DFT results

Al4Sb3P [#215], silicon at the antimony position (Si(Sb)), x_Si = 4.17% by HSE06 hybrid DFT -> calculated widest DOS gap near the Fermi level EF 1.385 eV, calculated E_gap (HOMO-LUMO) 0.000 eV
Sr2AgGa [#11] by HSE06 hybrid DFT -> density of states N(E) averaged over approximately EF ± 0.4 eV 0.567 states/eV per atom
Ti2FeCoSb2 [#160], neutral antimony-on-cobalt antisite (Sb(Co)), relative to the pure elements, supercell of 24 atoms by r2SCAN meta-GGA -> E_f 3.7 eV
ZnAg [#227] by DFT-LDA -> density of states N(E) averaged over approximately EF ± 0.4 eV 0.256 states/eV per atom
alpha-boron [#166], beryllium substitutional (Be(B)) (6-fold site), x_Be = 2.08% by GGA-PBEsol (remark: doubtful: the moment doesn't fit the electron count, so bands are partly filled on this k-mesh) -> net magnetic moment of the simulation cell (spin only) 0.852 μB, maximum local spin moment 0.088 μB
CdHg2Te3 [#22] by GGA-PBEsol -> density of states N(E) averaged over approximately EF ± 0.4 eV 0.369 states/eV per atom
Ca2Pd6Sn [#164] by r2SCAN meta-GGA -> volume per atom 19 Å3/atom
HfTa [#221] by r2SCAN meta-GGA (remark: doubtful) -> alloy formation energy referenced to the Im-3m phases of tantalum and hafnium 122.4 meV atom⁻¹
Mg2AuAg [#225], calcium at the magnesium position (Ca(Mg)), 1 out of 16 by r2SCAN+SOC (remark: doubtful: it includes the strain energy of another functional's geometry) -> substitution energy 0.2 eV
Ga8P5As3 [P3m1], Zn substituting for Ga (site 2 of 8), 1 in 24 by DFT-LDA (remark: doubtful: it includes the strain energy of another functional's geometry) -> substitution energy 0.8 eV
Nb5Mo4Co [#123] by PET-OMat-S (machine-learned potential) -> lowest zone-centre optic mode frequency (negative when imaginary) 45.49 cm⁻¹
PtPdAgAl [#99] by r2SCAN meta-GGA -> a-axis lattice constant 2.900 angstrom, cell parameter along the c axis 7.192 angstrom
KNa2P [Pmmn], (010) surface, 6.4 Å film by HSE06 hybrid DFT -> CBM depth below vacuum 2.0 eV
Zr3W3N4 [#5], neutral tungsten vacancy (V(W)) (site 1 of 2), relative to the pure elements, supercell of 30 atoms by HSE06 hybrid DFT (remark: doubtful: it includes the strain energy of another functional's geometry) -> E_f 0.7 eV
AlGaGe2S6 [P312] by DFT-LDA -> calculated band gap Eg 1.2 eV
GaAl7P8 [#111], silicon at the aluminum position (Si(Al)) (site 2 of 4), 1 out of 14 by HSE06 hybrid DFT (remark: doubtful: it includes the strain energy of another functional's geometry) -> substitution energy 2.1 eV